r2SCAN meta-GGA gives In-on-Hf substitutional defect near the amorphous HfO₂/amorphous InGaZnO₄ heterointerface (interface 1, depth 1.5 Å into a-HfO₂, 6 oxygen neighbors) (remark: one site in one model; includes a wider rearrangement of the stack; involves a charge at which the stack's own anions bond to each other; not converged with the cell's size; the same calculation in HSE06 missed its lab check) a transition level above valence band of amorphous InGaZnO4 (+1/-1) of 0.75 eV.
TASK predicts that a near-interface Si vacancy with added H in an amorphous SiO₂/amorphous InGaZnO₄ stack (at a depth of 1.8 Å in amorphous SiO₂ from interface 1) (remark: one site in one model; a metastable level in HSE06; includes a wider rearrangement of the stack; the same calculation in HSE06 missed its lab check) has a transition level above valence band of amorphous InGaZnO4 (0/-1) of 1.12 eV.
HISS gives Mg-on-Ga substitutional defect near the amorphous Al₂O₃/amorphous InGaZnO₄ heterointerface (interface 2, depth 0.2 Å into a-InGaZnO₄, 5 oxygen neighbors) (remark: one site in one model; involves a charge at which the stack's own anions bond to each other; the same calculation in HSE06 missed its lab check) a transition level above valence band of amorphous InGaZnO4 (+1/-1) of 2.32 eV.